[DFT (PBEsol)] Heusler TaRu₂Ga (#225): D_calc = 13.07 g cm⁻³, average nearest-neighbor distance = 2.654 angstrom, cell length a = 6.128 angstrom, average of the 8 shortest interatomic distances from the Ru site = 2.654 angstrom
[DFT (PBEsol)] B1 TiC, +0.8% isotropic strain within the (001) plane: D_calc = 4.965 g cm⁻³, average nearest-neighbor distance = 2.139 angstrom, minimum first-shell distance around C = 2.139 angstrom, distance from C to its farthest first-shell neighbor = 2.164 angstrom, ε_zz (z normal to the (001) plane) = -0.364 %; vs experiment: unstrained TiC (NaCl type, Fm-3m): density = 4.938 g/cm³ (theoretical (from lattice))
[DFT (PBEsol)] L12 Pd3Au (Pm-3m): D_calc = 14.12 g cm⁻³, average nearest-neighbor distance = 2.779 angstrom, cell length a = 3.930 angstrom, mean Pd–neighbor distance (12 nearest neighbors) = 2.779 angstrom, mean Au–neighbor distance (12 nearest neighbors) = 2.779 angstrom
[DFT (PBEsol)] ordered Rb₀.₇₅K₀.₂₅I (#221): D_calc = 3.519 g cm⁻³, average nearest-neighbor distance = 3.618 angstrom, cell length a = 7.237 angstrom, mean K–neighbor distance (6 nearest neighbors) = 3.618 angstrom, mean Rb–neighbor distance (6 nearest neighbors) = 3.618 angstrom
[DFT (PBEsol)] PdCuSn2 (P-3m1): D_calc = 8.908 g cm⁻³, average nearest-neighbor distance = 2.659 angstrom, cell length a = 4.076 angstrom, c = 5.278 angstrom, average of the 8 shortest interatomic distances from the Pd site = 2.698 angstrom
[DFT (PBEsol)] Zr3NbC4 (Pm-3m): D_calc = 7.026 g cm⁻³, average nearest-neighbor distance = 2.305 angstrom, cell length a = 4.610 angstrom, mean Zr–neighbor distance (6 nearest neighbors) = 2.305 angstrom, mean Nb–neighbor distance (6 nearest neighbors) = 2.305 angstrom
[DFT (PBEsol)] delafossite CuScO₂ (#166): D_calc = 4.627 g cm⁻³, average nearest-neighbor distance = 1.891 angstrom, cell length a = 3.207 angstrom, c = 16.98 angstrom, average of the 6 shortest interatomic distances from the Sc site = 2.111 angstrom; vs experiment: a = 3.22, c = 17.099 Å (delafossite)
[DFT (PBEsol)] Ge₃C (#115): D_calc = 5.672 g cm⁻³, average nearest-neighbor distance = 2.159 angstrom, cell length a = 3.590 angstrom, c = 5.221 angstrom, average of the 4 shortest interatomic distances from the C site = 2.091 angstrom
[DFT (PBEsol)] HgMg₂S₃ (#156): D_calc = 4.068 g cm⁻³, average nearest-neighbor distance = 2.463 angstrom, cell length a = 4.064 angstrom, c = 9.857 angstrom, average of the 4 shortest interatomic distances from the Mg site = 2.458 angstrom
[DFT (PBEsol)] rock-salt ScS (#225), uniaxial [110] strain of +0.75%: D_calc = 3.743 g cm⁻³, average nearest-neighbor distance = 2.572 angstrom, minimum first-shell distance around S = 2.572 angstrom, distance from S to its farthest first-shell neighbor = 2.577 angstrom, mean transverse normal strain = -0.233 %; vs experiment: unstrained ScS (NaCl type, Fm-3m): density = 3.66 g/cm³ (298 K)
[DFT (PBEsol)] 3C-SiC (#216), -3.6% isotropic strain within the (001) plane: D_calc = 3.385 g cm⁻³, average nearest-neighbor distance = 1.857 angstrom, minimum first-shell distance around C = 1.857 angstrom, distance from C to its farthest first-shell neighbor = 1.857 angstrom, ε_zz (z normal to the (001) plane) = 2.430 %; vs experiment: unstrained SiC (β (3C), F-43m): density = 3.21 g/cm³ (293 K)
[DFT (PBEsol)] Na3LiF4 (Pm-3m): D_calc = 2.739 g cm⁻³, average nearest-neighbor distance = 2.258 angstrom, cell length a = 4.516 angstrom, mean Li–neighbor distance (6 nearest neighbors) = 2.258 angstrom, mean Na–neighbor distance (6 nearest neighbors) = 2.258 angstrom
[DFT (PBEsol)] AgAl3 (I4/mmm): D_calc = 4.767 g cm⁻³, average nearest-neighbor distance = 2.854 angstrom, cell length a = 4.038 angstrom, c = 8.067 angstrom, average of the 12 shortest interatomic distances from the Ag site = 2.854 angstrom
[DFT (PBEsol)] VSc (Pm-3m) (remark: not the ground state): D_calc = 4.256 g cm⁻³, average nearest-neighbor distance = 2.897 angstrom, cell length a = 3.345 angstrom, average of the 8 shortest interatomic distances from the Sc site = 2.897 angstrom
[DFT (PBEsol)] Re (#225): D_calc = 21.18 g cm⁻³, average nearest-neighbor distance = 2.743 angstrom, cell length a = 3.880 angstrom, average of the 12 shortest interatomic distances from the Re site = 2.743 angstrom; vs experiment: Re (P63/mmc): density = 21.02 g/cm³ (at STP)
[DFT (PBEsol)] anatase-type SnO₂: D_calc = 6.050 g cm⁻³, average nearest-neighbor distance = 2.065 angstrom, cell length a = 4.015 angstrom, c = 10.26 angstrom, smallest separation between any tin atom and another atom = 2.065 angstrom; vs experiment: SnO2 (tetragonal, P42/mnm): density = 6.9 g/cm³
[DFT (PBEsol)] Nb2Hf2C3 (I4/mmm): D_calc = 10.50 g cm⁻³, average nearest-neighbor distance = 2.204 angstrom, cell length a = 4.534 angstrom, c = 8.905 angstrom, average of the 5 shortest interatomic distances from the Hf site = 2.249 angstrom
[r2SCAN meta-GGA] WSiC₂ (#156): D_calc = 8.475 g cm⁻³, average nearest-neighbor distance = 1.937 angstrom, cell length a = 3.106 angstrom, c = 11.07 angstrom, average of the 4 shortest interatomic distances from the W site = 2.041 angstrom
[DFT (PBEsol)] NaAu (#227): D_calc = 9.440 g cm⁻³, average nearest-neighbor distance = 2.929 angstrom, cell length a = 6.764 angstrom, average of the 8 shortest interatomic distances from the Au site = 2.929 angstrom
[DFT (PBEsol)] ZrCu (#129): D_calc = 7.631 g cm⁻³, average nearest-neighbor distance = 2.682 angstrom, cell length a = 3.256 angstrom, c = 6.355 angstrom, average of the 14 shortest interatomic distances from the Cu site = 2.921 angstrom; vs experiment: ZrCu (amorphous): density = 7.3 g/cm³
[DFT (PBEsol)] InAlNSb (#156): D_calc = 5.396 g cm⁻³, average nearest-neighbor distance = 2.156 angstrom, cell length a = 3.878 angstrom, c = 6.558 angstrom, average of the 4 shortest interatomic distances from the N site = 2.194 angstrom
[DFT (PBEsol)] ThCr2Si2-type ScCo₂Si₂: D_calc = 5.484 g cm⁻³, average nearest-neighbor distance = 2.353 angstrom, cell length a = 3.731 angstrom, c = 9.529 angstrom, average of the 4 shortest interatomic distances from the Co site = 2.218 angstrom
[DFT (PBEsol)] BeSTe₄ (#82): D_calc = 5.692 g cm⁻³, average nearest-neighbor distance = 2.468 angstrom, cell length a = 5.533 angstrom, c = 10.51 angstrom, average of the 2 shortest interatomic distances from the Te site = 2.538 angstrom
[DFT (PBEsol)] MgBeSe₂ (#156): D_calc = 3.723 g cm⁻³, average nearest-neighbor distance = 2.312 angstrom, cell length a = 3.879 angstrom, c = 6.547 angstrom, average of the 4 shortest interatomic distances from the Be site = 2.308 angstrom